Calculated properties

Cu4Na3S4 (space group Pbam, orthorhombic) by r²SCAN → average Na Bader charge 0.86 e, average Cu Bader charge 0.42 e, average S Bader charge -1.07 e
AgNiO4 (space group P-1, triclinic) by r2SCAN+U → average Ag Bader charge 0.95 e, average Ni Bader charge 1.35 e, average O Bader charge -0.57 e
LaNiCuIn2 (space group P4/nmm) by r²SCAN → average La Bader charge 1.53 e, average Ni Bader charge -0.71 e, average Cu Bader charge -0.49 e, average In Bader charge -0.16 e
Ca5Au2Ge (space group I4/mcm) by r²SCAN → average Ca Bader charge 1.31 e, average Au Bader charge -1.94 e, average Ge Bader charge -2.69 e
AlAu6Cu2 (space group P42/mnm, tetragonal) by r²SCAN → average Cu Bader charge 0.40 e, average Au Bader charge -0.48 e, average Al Bader charge 2.08 e
Y6AuZn2 (space group Immm) by r²SCAN → average Y Bader charge 1.10 e, average Au Bader charge -2.89 e, average Zn Bader charge -1.85 e
CInIrY2 (space group P4/mmm, tetragonal) by r²SCAN → average Y Bader charge 1.69 e, average Ir Bader charge -0.85 e, average In Bader charge -1.08 e, average C Bader charge -1.44 e
Tm(NO3)3 (space group P21/c) by r2SCAN+rVV10 → average Tm Bader charge 2.30 e, average N Bader charge 0.91 e, average O Bader charge -0.56 e
BiPd4Pt4 (space group I4/mmm, tetragonal) by r²SCAN → average Pd Bader charge -0.02 e, average Pt Bader charge -0.20 e, average Bi Bader charge 0.88 e
Au3K2RbSb2 (space group R-3m, rhombohedral) by r2SCAN+rVV10 → average Rb Bader charge 0.77 e, average K Bader charge 0.77 e, average Au Bader charge -0.51 e, average Sb Bader charge -0.39 e
Be2EuP2 (space group P-3m1, trigonal) by r²SCAN → average Eu Bader charge 1.34 e, average Be Bader charge 1.60 e, average P Bader charge -2.27 e
BaO6 (space group Pbca, orthorhombic) by r²SCAN → average Ba Bader charge 1.68 e, average O Bader charge -0.28 e